DFT results

We ran r2SCAN on Sb_Ir in tungsten iridium oxide (WIrO₄) (#109) (with 12.5% antimony) and found that its electronic density of states near the Fermi level (within about 0.4 eV) is 0.439 states/eV per atom.
When neutral Hᵢ in rocksalt CTa (supercell size: 32 atoms, chemical potential limit: Ta-rich) is calculated with PET-OMat-S (machine-learned potential), the formation enthalpy is 2.0 eV.
When N substituting for Se (site 1 of 3) in TaMoSe3Te (P3m1) (1 in 12) is calculated with r2SCAN+rVV10, the electronic density of states near the Fermi level (within about 0.4 eV) is 0.342 states/eV per atom.
We ran PET-OMat-S+D3(BJ) (machine-learned potential) on the (101̄0) facet of indium aluminum selenide (InAlSe₃) (#155) (5.9 Å thin film) and found that its E_surf is 0.4 J/m^2.
When the (111) facet of intermetallic CuAl₃ (#221) (4.5 Å thin film) is calculated with PBE, the computed VBM–CBM gap is 0.0 eV.
When Ga_Si in C₂SiTa (#156) (on 1 of 9 sublattice sites) is calculated with PBEsol, the substitutional energy is 0.8 eV.
When a 2D sheet of romarchite (OSn) (number of layers: 2) is calculated with vdW-DF-C09, the EA is 3.5 eV. In experiments on OSn (P4/nmm), the electron affinity is 3.8 eV (printed film about 4 nm thick, UPS).
We ran PBE on AsFe₂S₂Sb (#7) and found that its cell volume per atom is 16 A^3/atom.